Simulation summary

At the GGA-PBEsol level, a neutral Ga-on-P antisite in GaP (R-3m) (under +0.75% of biaxial strain in the (0001) plane, 28-atom cell) shows a mean outward shift of the defect site's first shell of neighbours of 0.078 Å and a largest shift of a host atom of 0.089 Å. At the GGA-PBE level, SnGeSi8C10 (P1) shows an energy of mixing from SnSi4C5 and GeSi4C5 in the Cm structure of 4.785 meV/atom. According to LAK, a sheet of In5GaTe4Se2 (remark: doubtful: it includes the strain energy of another functional's geometry) has an energy of formation of -0.52 eV per atom. According to r²SCAN, an isolated sheet of beta-gallium(II) sulfide (P63/mmc, no. 194) (3L) has an electron affinity of 3.90 eV.